Computed values

compound, symmetry, system, theory, formation energy [eV]
Y2HfIr3, P4/mmm, "neutral Hf-on-Y antisite, 24-atom cell, from the pure elements", PBEsol, 0.02